| formula | theory | remark | segregation energy, E_seg, with respect to the most stable bulk site in Rh (negative for attraction) [eV] |
|---|---|---|---|
| O grain-boundary diffusion in fcc Rh along the Σ5 (310)[001] symmetric tilt boundary | RPBE | the same calculation in r2SCAN missed its lab check | -1.26 |